[DD-RSH-CAM] zinc-blende CdS (space group F-43m, No. 216), point defect C_S: shortest C–Cd bond length, q = 0 = 2.27 Å, carbon displacement from the lattice site in the 0 charge state = 0.11 Å, shortest C–Cd bond length, q = -1 = 2.20 Å, carbon displacement from the lattice site in the -1 charge state = 0.10 Å, shortest C–Cd bond length, q = -2 = 2.15 Å, carbon displacement from the lattice site in the -2 charge state = 0.02 Å